Computed values

PBEsol ΔSCF on r2SCAN+rVV10 geometries run on bare (110) face of RuAl, surface Ru atom (bonded to 6 Al and 4 Ru, and to Ru of the adsorbate; 0.1 Å above the adsorbate-free surface's top heavy atom; Ru-Al 2.53 to 2.63 Å, Ru-Ru 2.98 to 3.10 Å, Ru-adsorbate Ru 3.02 Å) beside intact adsorbed (benzene)(1,3-cyclohexadiene)ruthenium, coverage 1.00 per nm² (remark: its lab check passed, but had no case like this; partly dissociated, with a bond stretched by over 18%; at best metastable, as a reacted form is lower) finished: core-level Ru 3d5/2 binding-energy shift (relative to the substrate's own line) = 0.00 eV